{"compound": "InAlP2 (P-4m2) with Sn on 12.5% of the In sites (1.4×10²¹ cm⁻³)", "system": "ordered alloy, periodic array of neutral dopants, at the undoped r2SCAN lattice, no spin-orbit coupling", "method": "TASK on r2SCAN geometries", "remark": "not checked against measurements; its carriers are neither clearly free nor bound", "separation above the conduction band edge of the valley at 0.21 of the way from Γ to Z, undoped host [eV]": 0.108, "Δ energy of the conduction valley 0.21 of the way from Γ to Z above the CBM, doped vs. undoped [eV]": -0.042, "Ec(R) − E_CBM in the undoped host [eV]": 0.102}
{"compound": "InAlP2 (P-4m2) with Si on 3.12% of the P sites (6.8×10²⁰ cm⁻³)", "system": "ordered alloy, periodic array of neutral dopants, at the undoped r2SCAN lattice, no spin-orbit coupling", "method": "DFT-r2SCAN", "remark": "not checked against measurements; its carriers are neither clearly free nor bound", "separation above the conduction band edge of the valley at 0.21 of the way from Γ to Z, undoped host [eV]": 0.133, "Δ energy of the conduction valley 0.21 of the way from Γ to Z above the CBM, doped vs. undoped [eV]": 0.005, "Ec(R) − E_CBM in the undoped host [eV]": 0.264, "change upon doping in the energy offset of the R conduction valley from the CBM [eV]": 0.004}